{"formula": "clean Si(001)-2×1, calculated in a cell of four dimers", "case": "reaction SiH4(g) → SiH3* + H* (dissociative adsorption) at the two atoms of one dimer (bare Si and bare Si), 1.18 nm² cell", "xc": "r2SCAN+rVV10", "transition-state interatomic distance of the Si–Si bond made in the reaction [Å]": 2.80, "d(H–Si) at the TS (bond formed) [Å]": 1.61, "TS bond length of the Si–H bond that is cleaved [Å]": 1.71, "lower limit of the transition-state imaginary frequency [cm⁻¹]": 168}